DFT results

PBE0 run on tetragonal ordered Hf₀.₅Zr₀.₅SiO₄ in I4̄m2, neutral V_Si (site 1 of 2), periodic cell with 36 atoms finished: calculated largest Eg near the Fermi energy = 3.587 eV, calculated HOMO-LUMO energy gap ΔEHL = 0.542 eV, total spin moment per cell = 4 μ_B, highest spin magnetic moment among all atomic sites = 0.868 μ_B
PBEsol run on Al2PAs in P3m1, Hg substituting for Al (next to 3 As and 1 P), 1 in 18 finished: calculated largest Eg near the Fermi energy = 1.333 eV, calculated HOMO-LUMO energy gap ΔEHL = 0.000 eV
PBE run on Ga2ScN3 in P63mc, neutral Ga vacancy (site 1 of 2), 48-atom cell finished: calculated largest Eg near the Fermi energy = 0.721 eV, calculated HOMO-LUMO energy gap ΔEHL = 0.121 eV
rVV10 run on orthorhombic ordered Sn₀.₅Ge₀.₅Se in Pmn2₁, neutral V_Sn, periodic cell with 32 atoms finished: calculated largest Eg near the Fermi energy = 0.305 eV, calculated HOMO-LUMO energy gap ΔEHL = 0.000 eV
PBE run on HfSnO4 in Cmmm, neutral O vacancy (next to 1 Hf and 2 Sn), under +3% of biaxial strain in the (001) plane ({001} on the underlying tetragonal axes), 24-atom cell finished: calculated largest Eg near the Fermi energy = 0.996 eV, calculated HOMO-LUMO energy gap ΔEHL = 0.996 eV
PBE0@PBE run on rhombohedral ordered Ge₁.₅Si₁.₅N₄ in R3̄m, neutral Ge_Si (6-fold site), periodic cell with 28 atoms finished: calculated largest Eg near the Fermi energy = 3.574 eV, calculated HOMO-LUMO energy gap ΔEHL = 3.574 eV
PBEsol0 run on monoclinic ordered Hf₀.₂₅Ti₀.₇₅O₂ in P2/m, Cl_O (site 3 of 4), Cl doping level: 12.5% finished: calculated largest Eg near the Fermi energy = 2.489 eV, calculated HOMO-LUMO energy gap ΔEHL = 0.681 eV, total spin moment per cell = 1 μ_B, highest spin magnetic moment among all atomic sites = 0.497 μ_B
LAK run on rhombohedral ordered In₀.₅GaAl₀.₅O₃ in R3 finished: calculated largest Eg near the Fermi energy = 3.698 eV, calculated HOMO-LUMO energy gap ΔEHL = 3.698 eV